DFT results

Crystal & Case & Theory & Remark & Result \\
\hline
bare Ge(111), with adatoms and rest atoms (2×2) & surface Ge atom (bonded to 4 Ge; level with the surface's top heavy atom; one of 3 alike) & PBEsol ΔSCF on r2SCAN+rVV10 geometries & the real surface's full reconstruction is left out; a 3p hole stands in for the 3d one & E$_B$(Ge 3d5/2) (E$_{vac}$ = 0, calibrated to one experimental line) 33.86 eV; Ge 3d5/2 chemical shift referenced to the substrate's own Ge 3d5/2 line 0.01 eV \\
Si$_{0.5}$Ge$_{0.5}$(100) with OH and H coadsorbed at the Si and Ge sites, respectively, of every dimer, on alternate sides of the row & surface Ge atom (bonded to H and 2 Ge, and to C of the adsorbate; 1.4 Å below the adsorbate-free surface's top heavy atom) beside reacted acetic acid (inserted into a surface Ge-Si bond), coverage 0.82 × 10¹⁴ cm⁻² & r2SCAN ΔSCF on r2SCAN+rVV10 geometries & one random arrangement of the alloy; a 3p hole stands in for the 3d one; other products may be lower & Ge 3d5/2 binding energy (referenced to the vacuum level of the adsorbate-free surface, calibrated to one measured line) 33.86 eV; Ge 3d5/2 chemical shift referenced to the substrate's own Ge 3d5/2 line 0.54 eV; Ge 3d5/2 XPS shift due to initial-state effects, measured from the substrate's own peak 0.22 eV; screening component of the substrate-referenced germanium 3d5/2 binding-energy shift 0.32 eV \\